Calculated properties

crystal; symmetry; theory; result
Cd2NpI8; C2/m; r2SCAN+rVV10; "mean Bader charge (Cd) 0.80 e; mean Bader charge (Np) 1.90 e; mean Bader charge (I) -0.44 e"
Al3CuY; I4mm, No. 107; r2SCAN; "mean Bader charge (Y) 1.61 e; mean Bader charge (Cu) -2.62 e; mean Bader charge (Al) 0.34 e"
cubic K2TeCl6; -; r2SCAN+rVV10; "mean Bader charge (K) 0.90 e; mean Bader charge (Te) 1.83 e; mean Bader charge (Cl) -0.60 e"
VCuS3; Pnma, No. 62; r2SCAN; "mean Bader charge (Cu) 0.56 e; mean Bader charge (V) 1.62 e; mean Bader charge (S) -0.73 e"
SrCaAl4; F-43m; r2SCAN; "mean Bader charge (Sr) 1.19 e; mean Bader charge (Ca) 1.28 e; mean Bader charge (Al) -0.62 e"
Ba6P3S; P2_1/c, No. 14; r2SCAN+rVV10; "mean Bader charge (Ba) 1.21 e; mean Bader charge (P) -1.92 e; mean Bader charge (S) -1.51 e"
Nb2Ru5SiB2; P4/mbm; r2SCAN; "mean Bader charge (Nb) 1.37 e; mean Bader charge (Ru) -0.54 e; mean Bader charge (Si) 0.53 e; mean Bader charge (B) -0.29 e"
Ba8P3NI4; R-3m, No. 166; r2SCAN+rVV10; "mean Bader charge (Ba) 1.35 e; mean Bader charge (P) -1.87 e; mean Bader charge (N) -1.91 e; mean Bader charge (I) -0.81 e"
ScPoI; Pmmn, No. 59; r2SCAN+rVV10; "mean Bader charge (Sc) 1.68 e; mean Bader charge (Po) -1.04 e; mean Bader charge (I) -0.64 e"
YCa2LiSe4; P2/m, No. 10; r2SCAN; "mean Bader charge (Li) 0.91 e; mean Bader charge (Ca) 1.49 e; mean Bader charge (Y) 1.98 e; mean Bader charge (Se) -1.47 e"
Cu6LaBa2; P6/mmm, No. 191; r2SCAN; "mean Bader charge (Ba) 1.15 e; mean Bader charge (La) 1.46 e; mean Bader charge (Cu) -0.63 e"
VCr2; Cmcm; r2SCAN; "mean Bader charge (V) 0.46 e; mean Bader charge (Cr) -0.23 e"
Sn3GaBa3; C2/m, No. 12; r2SCAN; "mean Bader charge (Ba) 1.18 e; mean Bader charge (Ga) -0.42 e; mean Bader charge (Sn) -1.04 e"
Bi2PrRb3S6; C2/m, No. 12; r2SCAN+rVV10; "mean Bader charge (Rb) 0.80 e; mean Bader charge (Pr) 1.97 e; mean Bader charge (Bi) 1.38 e; mean Bader charge (S) -1.19 e"
Cu4Pt2Pd3; C2/m, No. 12; r2SCAN; "mean Bader charge (Pd) -0.11 e; mean Bader charge (Pt) -0.47 e; mean Bader charge (Cu) 0.32 e"
KNp2S4; P2/m; r2SCAN+rVV10; "mean Bader charge (K) 0.83 e; mean Bader charge (Np) 1.97 e; mean Bader charge (S) -1.19 e"
K3Pb2PaTe6; C2/m; r2SCAN+rVV10; "mean Bader charge (K) 0.79 e; mean Bader charge (Pb) 0.80 e; mean Bader charge (Pa) 1.94 e; mean Bader charge (Te) -0.99 e"
YLi2RbBr6; R3, No. 146; r2SCAN+rVV10; "mean Bader charge (Rb) 0.85 e; mean Bader charge (Li) 0.92 e; mean Bader charge (Y) 2.10 e; mean Bader charge (Br) -0.80 e"
SnSrSiS4; P2_1/m, No. 11; r2SCAN; "mean Bader charge (Sr) 1.58 e; mean Bader charge (Sn) 1.18 e; mean Bader charge (Si) 2.70 e; mean Bader charge (S) -1.36 e"
Mg2KRb3H8; P-3m1, No. 164; r2SCAN; "mean Bader charge (Rb) 0.82 e; mean Bader charge (K) 0.78 e; mean Bader charge (Mg) 1.61 e; mean Bader charge (H) -0.81 e"
Sc6CuBr10; P-1, No. 2; r2SCAN+rVV10; "mean Bader charge (Cu) -2.45 e; mean Bader charge (Sc) 1.64 e; mean Bader charge (Br) -0.74 e"
CsAgMn2I8; R-3; r2SCAN+U+rVV10; "mean Bader charge (Cs) 0.84 e; mean Bader charge (Ag) 0.46 e; mean Bader charge (Mn) 1.14 e; mean Bader charge (I) -0.45 e"
Al4ZnCo5; P4/mmm, No. 123; r2SCAN; "mean Bader charge (Co) -1.64 e; mean Bader charge (Zn) 0.13 e; mean Bader charge (Al) 2.01 e"
Sc5Al2Bi2; Cmce; r2SCAN; "mean Bader charge (Sc) 1.43 e; mean Bader charge (Al) -1.89 e; mean Bader charge (Bi) -1.68 e"
Sr2AgSn3; Cm; r2SCAN; "mean Bader charge (Sr) 1.35 e; mean Bader charge (Ag) -0.61 e; mean Bader charge (Sn) -0.69 e"
SnZnAg6; Amm2, No. 38; r2SCAN; "mean Bader charge (Ag) -0.08 e; mean Bader charge (Zn) 0.28 e; mean Bader charge (Sn) 0.23 e"
In3IrSc8; P6_3mc, No. 186; r2SCAN; "mean Bader charge (Sc) 1.36 e; mean Bader charge (Ir) -3.67 e; mean Bader charge (In) -2.40 e"
Y2Ni2Ag; Cmmm; r2SCAN; "mean Bader charge (Y) 1.61 e; mean Bader charge (Ni) -1.04 e; mean Bader charge (Ag) -1.14 e"
In2Au8Ge; Immm, No. 71; r2SCAN; "mean Bader charge (Au) -0.28 e; mean Bader charge (In) 0.91 e; mean Bader charge (Ge) 0.43 e"
ZrSrNa2F8; I-4, No. 82; r2SCAN; "mean Bader charge (Na) 0.91 e; mean Bader charge (Sr) 1.73 e; mean Bader charge (Zr) 2.90 e; mean Bader charge (F) -0.81 e"
Sr3Sb2O; Pbam; r2SCAN+rVV10; "mean Bader charge (Sr) 1.44 e; mean Bader charge (Sb) -1.40 e; mean Bader charge (O) -1.52 e"
RbSb2F7; P2_1/c, No. 14; r2SCAN+rVV10; "mean Bader charge (Rb) 0.93 e; mean Bader charge (Sb) 2.24 e; mean Bader charge (F) -0.77 e"